First-principles data

clean (-111)-oriented monoclinic ZrO₂ surface, surface Zr atom (bonded to 7 O, and to F of the adsorbate; 1.4 Å below the adsorbate-free surface's top heavy atom) beside reacted hexafluorobutadiene (split into C4F4 (on O and Zr) and 2 × F (on Zr)), 0.75 nm⁻² coverage
functional: r2SCAN ΔSCF on r2SCAN+rVV10 geometries
remark: its lab check passed, but had no case like this; its calibration, in a metal, may not carry over; other products may be lower; less sure for a transition metal in a compound
Zr 3d5/2 XPS peak position on a binding-energy scale zeroed at the adsorbate-free surface's vacuum level and calibrated with one measured line: 186.59 eV